{"compound": "amorphous In-Zn oxide (In:Zn = 1:2)", "system": "Zn atom (bonded to 4 O; 3.07 Å from the defect) at interstitial H (charge -1; as a hydroxyl; nearest metals Zn at 2.7 Å, In at 2.7 Å, Zn at 2.8 Å, Zn at 3.1 Å and Zn at 3.1 Å)", "method": "LAK on r2SCAN geometries", "remark": "such values missed their lab check; a learned potential made the glass; it may ionize in a larger cell; metals trap two of the electrons, and in HSE06 such forms are almost never as stable as charge +1; includes a lasting rearrangement of the glass", "⁶⁷Zn quadrupolar coupling constant C_Q [MHz]": -27.8}
{"compound": "amorphous Ga-Zn-O with Ga:Zn = 2:1", "system": "Zn atom (bonded to 3 O at 1.86 to 1.90 Å), no defects, quench #8", "method": "HSE06 on r2SCAN geometries", "remark": "such values missed their lab check; a learned potential made the glass", "⁶⁷Zn quadrupolar coupling constant C_Q [MHz]": 58.4}
{"compound": "amorphous In-Zn-O with In:Zn = 2:1", "system": "Zn atom (bonded to 4 O; 3.53 Å from the defect) at an O vacancy holding one H (charge -1; as H on metal; the missing O was bonded to 3 In and 1 Zn; nearest metals In at 1.9 Å, In at 2.1 Å, In at 2.6 Å, Zn at 2.7 Å and In at 2.9 Å)", "method": "r2SCAN", "remark": "such values missed their lab check; a learned potential made the glass; it may ionize in a larger cell; metals trap two of the electrons, and in HSE06 such forms are almost never as stable as charge +1", "⁶⁷Zn quadrupolar coupling constant C_Q [MHz]": 43.0, "EFG tensor asymmetry": 0.07}
{"compound": "amorphous Ga-Zn-O with Ga:Zn = 1:2", "system": "Zn atom (bonded to 4 O; 3.44 Å from the defect) at an O vacancy holding two H (charge 0; as two H on metals; the missing O was bonded to 4 Zn; nearest metals Zn at 1.6 Å, Zn at 1.8 Å, Zn at 2.3 Å, Zn at 2.6 Å and Zn at 3.4 Å)", "method": "r2SCAN", "remark": "such values missed their lab check; a learned potential made the glass", "⁶⁷Zn quadrupolar coupling constant C_Q [MHz]": 27.4, "EFG tensor asymmetry": 0.41}
{"compound": "amorphous Ga-Zn oxide (Ga:Zn = 1:5)", "system": "Zn atom (bonded to 4 O at 1.98 to 2.07 Å), defect-free, quenched sample 6", "method": "r2SCAN", "remark": "such values missed their lab check; a learned potential made the glass", "⁶⁷Zn quadrupolar coupling constant C_Q [MHz]": 14.0, "EFG tensor asymmetry": 0.76}
{"compound": "amorphous Ga-Zn-O with Ga:Zn = 1:1", "system": "Zn atom (bonded to 4 O; 3.16 Å from the defect) at interstitial H (charge -1; as a hydroxyl; nearest metals Zn at 2.5 Å, Zn at 2.6 Å, Zn at 3.0 Å, Ga at 3.0 Å and Zn at 3.2 Å)", "method": "r2SCAN", "remark": "such values missed their lab check; a learned potential made the glass; metals trap two of the electrons", "⁶⁷Zn quadrupolar coupling constant C_Q [MHz]": 24.5, "EFG tensor asymmetry": 0.54}
{"compound": "amorphous In-Zn-O with In:Zn = 1:5", "system": "Zn atom (neighbours O at 1.90, 1.92, 1.95 and 2.33 Å; nearest metal Zn at 2.81 Å; 2.64 Å from the defect) at an O vacancy (charge +2; the missing O was bonded to 2 In and 2 Zn; nearest metals In at 2.4 Å, In at 2.5 Å, Zn at 2.6 Å, Zn at 2.6 Å and Zn at 3.4 Å)", "method": "HSE06 on r2SCAN geometries", "remark": "such values missed their lab check; a learned potential made the glass", "⁶⁷Zn quadrupolar coupling constant C_Q [MHz]": 38.9, "EFG tensor asymmetry": 0.57}
{"compound": "amorphous In-Zn-O with In:Zn = 1:3", "system": "Zn atom (bonded to 4 O at 1.92 to 2.06 Å), no defects, quench #7", "method": "r2SCAN", "remark": "such values missed their lab check; a learned potential made the glass", "⁶⁷Zn quadrupolar coupling constant C_Q [MHz]": -19.0, "EFG tensor asymmetry": 0.47}
{"compound": "amorphous multicomponent oxide with In, Ga and Zn cations in a mole ratio of 2:1:3", "system": "Zn atom (bonded to 4 O; 3.94 Å from the defect) at an O vacancy (charge 0; the missing O was bonded to 1 In, 1 Ga and 2 Zn; nearest metals Zn at 1.6 Å, Zn at 1.6 Å, In at 2.0 Å, Ga at 2.3 Å and Zn at 3.3 Å)", "method": "LAK on r2SCAN geometries", "remark": "such values missed their lab check; a learned potential made the glass", "⁶⁷Zn quadrupolar coupling constant C_Q [MHz]": 22.2}
{"compound": "amorphous In-Ga-Zn oxide (In:Ga:Zn = 1:1:2)", "system": "Zn atom (bonded to 4 O and 1 H; to 3 O without the defect; 1.78 Å from the defect) at an O vacancy with one H 2.1 Å away (charge -1; as H on metal; the missing O was bonded to 2 Ga and 1 Zn; the metals nearest to the vacant site are Ga at 1.4 Å, Ga at 1.4 Å, Zn at 2.1 Å, In at 3.1 Å and Zn at 3.1 Å)", "method": "LAK on r2SCAN geometries", "remark": "such values missed their lab check; a learned potential made the glass; metals trap two of the electrons, and in HSE06 such forms are almost never as stable as charge +1; the sign means little, as η is near 1", "⁶⁷Zn quadrupolar coupling constant C_Q [MHz]": -23.2}
{"compound": "amorphous multicomponent oxide with In, Ga and Zn cations in a mole ratio of 1:3:6", "system": "Zn atom (bonded to 4 O; 3.76 Å from the defect) at interstitial H (charge -1; as H on metal; nearest metals Zn at 1.6 Å, Zn at 1.8 Å, Zn at 2.6 Å, Ga at 2.9 Å and Ga at 3.4 Å)", "method": "LAK on r2SCAN geometries", "remark": "such values missed their lab check; a learned potential made the glass; usually not the lowest form at this charge; includes a lasting rearrangement of the glass", "⁶⁷Zn quadrupolar coupling constant C_Q [MHz]": -23.0}